Formula & System & Theory & Remark & Result \\
\hline
amorphous SiO2 with 4.1 F per nm² & etch step (*O)SiF3 + FNO(g) → *ONO + SiF4(g) (FNO breaking the last Si-O back bond; once the site has reacted with 2 HF), at the Si that starts bonded to F at 1.56, F at 1.57, F at 1.57 and O at 1.60 Å, whose 1.60 Å bond breaks, 1.45 nm² cell & rev-vdW-DF2//r2SCAN+rVV10 & r2SCAN+rVV10 missed its lab check on barriers; a lower path may exist; one patch of a glass that a learned potential made; one site of one small amorphous model; the surface is metastable, as it has a lower form & ΔE‡ relative to the adsorbed reactants 0.60 eV; transition-state energy minus the sum of the isolated reactant energies 0.21 eV; reverse activation energy relative to the adsorbed products 0.10 eV \\
(0001) face of beta-Si$_{3}$N$_{4}$ carrying 6.0 NH$_{2}$ and 6.0 NH groups per square nanometer & etch step (*N)2(*NH)Si(CF3) + HF(g) + H2O(g) → (*N)2SiF(CF3) + *NH2 + H2O(g) (HF breaking the Si-N back bond (to *NH), with H2O as the proton's relay), cell area 1.50 nm² & r2SCAN+rVV10 & this method missed its lab check on barriers; a lower path may exist; a proton is already shared or passed in the adsorbed state; the path runs on past a lower adduct & ΔE‡ relative to the adsorbed reactants 2.27 eV; maximum energy increase from any state to any later state along the reaction path, counting desorption 2.68 eV \\
H-covered Si(001)-(2×1) with rebonded SB step edges, apart from the reacting sites & reaction In(CH3)3(g) → In(CH3)2* + CH3* (dissociative adsorption) at two neighbouring rebonded atoms at a step's foot (bare Si and bare Si), 4.73 nm² supercell & HSE06-D3(BJ)//r2SCAN+rVV10 & r2SCAN+rVV10 missed its lab check on barriers; a barrierless path may exist; a lower path may exist & forward reaction barrier from the adsorbed state 0.37 eV; ΔE‡ measured from the infinitely separated reactants -0.51 eV; reverse barrier 2.94 eV; overall barrier height, largest energy difference between any state and a later, higher one 0.37 eV \\
H-covered Ge(111) & reaction GaCl3(g) + H* → GaCl2* + HCl(g) (exchange with a surface group; the two bonds swap partners) at a surface Ge atom, 1.25 nm² cell & RPBE//r2SCAN+rVV10 & not checked against measurements & forward reaction barrier from the adsorbed state 1.32 eV; ΔE‡ measured from the infinitely separated reactants 1.32 eV; reverse activation energy from the adsorbed products 0.92 eV \\